Computed values

RPA@r2SCAN run on intermetallic TaWAl₆ [Cmmm] finished: excess enthalpy over a mechanical mixture of I4/mmm TaAl₃ and I4/mmm WAl₃ = -4.325 meV atom⁻¹